Simulation summary

| Compound | Symmetry | Case | Method | Remark | Result |
|---|---|---|---|---|---|
| Y₂Rh₃Cu | No. 166 | gold replacing copper, 12.5% Au | r2SCAN | - | near-Fermi-level density of states (DOS, window half-width ≈ 0.4 eV) 0.699 states/eV per atom |
| Cr₂CoIrC | No. 12 | - | PBEsol | - | near-Fermi-level density of states (DOS, window half-width ≈ 0.4 eV) 1.004 states/eV per atom |
| Ti6SnPb | Amm2 | - | r2SCAN | - | near-Fermi-level density of states (DOS, window half-width ≈ 0.4 eV) 1.075 states/eV per atom; mixing energy relative to Ti₃Sn and Ti₃Pb in the Cmcm structure 1.607 meV atom⁻¹ |
| NbAsSe₅ | No. 11 | - | v2-sregTM | - | near-Fermi-level density of states (DOS, window half-width ≈ 0.4 eV) 0.299 states/eV per atom |
| orthorhombic Pt₃Si | - | zinc replacing platinum (site 2 of 2), 1 in 24 | PBEsol | - | near-Fermi-level density of states (DOS, window half-width ≈ 0.4 eV) 0.317 states/eV per atom |
| MoVS₄ | - | sheet | vdW-DF3-opt2 | - | near-Fermi-level density of states (DOS, window half-width ≈ 0.4 eV) 0.548 states/eV per atom |
| BaSi₂ | No. 12 | germanium replacing silicon (site 2 of 2), 1 in 16 | optPBE-vdW | doubtful: the average over energy may be far from the value at the Fermi level itself, and can even change the other way | near-Fermi-level density of states (DOS, window half-width ≈ 0.4 eV) 0.403 states/eV per atom |
| Y₂Sc₂BBr₅ | No. 12 | - | PBEsol | - | near-Fermi-level density of states (DOS, window half-width ≈ 0.4 eV) 0.398 states/eV per atom |